Calculated properties

ordered Mg₀.₅Zn₀.₅O (Cm), La-on-Mg substitution, -2% biaxial strain in the (101̄0) plane (cubic {211}), 25% La substitution by DFT (PBE) -> lattice constant a 6.270 Å, lattice constant b 3.205 Å, lattice constant c 5.732 Å, mean distance from the doped site to its 4 nearest neighbours 2.272 Å, change in volume per atom 8.428 %
ordered In₀.₆₂₅Sc₀.₃₇₅N (Cmm2), Zn-on-In substitution (site 3 of 4), 20% Zn-doped by DFT (PBEsol) -> lattice constant a 6.871 Å, lattice constant b 6.891 Å, lattice constant c 9.831 Å, mean distance from the doped site to its 4 nearest neighbours 2.037 Å, change in volume per atom -3.026 %
beta-Sn, substitutional Al impurity, 3.12% Al-doped by DFT (PBE) -> lattice constant a 5.913 Å, lattice constant c 3.213 Å, mean distance from the doped site to its 6 nearest neighbours 2.971 Å, change in volume per atom -1.105 %
Rb₂SBr₃I₃ (R3m), Sr-on-Rb substitution (site 1 of 2), 25% Sr-doped by DFT (PBEsol) -> lattice constant a 7.656 Å, lattice constant c 17.96 Å, mean distance from the doped site to its 12 nearest neighbours 3.688 Å, change in volume per atom 0.695 %
K₃TaO₈ (I4̄2m), Rb-on-K substitution (8-fold site), 1 out of 6 by DFT (PBEsol) -> lattice constant a 6.819 Å, lattice constant c 7.850 Å, mean distance from the doped site to its 8 nearest neighbours 2.802 Å, change in volume per atom 2.317 %
ordered FeGe₀.₅Si₀.₅ (Pmn2₁) by DFT (PBEsol) -> lattice constant a 3.019 Å, lattice constant b 5.493 Å, lattice constant c 5.996 Å, density 7.094 g/cm³, mean distance to the nearest neighbour 2.320 Å, shortest distance between two atoms 2.283 Å
marcasite-type RuSb2 (Pnnm), Ag substituting for Ru, 1 in 8 by DFT (PBE) -> lattice constant a 6.003 Å, lattice constant b 6.766 Å, lattice constant c 3.310 Å, mean distance from the doped site to its 6 nearest neighbours 2.788 Å, change in volume per atom 2.523 %
NbSn₂Se₆, 2D form by DFT (PBEsol) -> lattice constant a 3.659 Å, lattice constant b 10.23 Å, mean distance to the nearest neighbour 2.628 Å, height between the outermost atoms 3.250 Å, mean distance from Nb to its 6 nearest neighbours 2.600 Å
SiO₂, film with its surfaces parallel to the (001) planes, thickness ≈ 9 Å by DFT (PBE) -> lattice constant a 7.201 Å, lattice constant b 7.201 Å, mean distance to the nearest neighbour 1.606 Å, height between the outermost atoms 8.113 Å
Mn₂AlB₂ MAB phase, Br-on-B substitution, 1 out of 10 by DFT (PBE) -> lattice constant a 2.912 Å, lattice constant b 12.44 Å, lattice constant c 2.836 Å, mean distance from the doped site to its 2 nearest neighbours 2.213 Å, change in volume per atom 13.41 %
W2TiMoO8 (Cm), N substituting for O (site 6 of 8), 4.17% N by r2SCAN meta-GGA -> lattice constant a 9.683 Å, lattice constant b 3.958 Å, lattice constant c 7.806 Å, mean distance from the doped site to its 3 nearest neighbours 1.933 Å, change in volume per atom 0.720 %
ordered TaAs₀.₅P₀.₅ (Imm2), -1% biaxial strain in the (001) plane, {001} in the parent tetragonal cell by DFT (PBE) -> lattice constant a 3.346 Å, lattice constant b 3.386 Å, lattice constant c 11.71 Å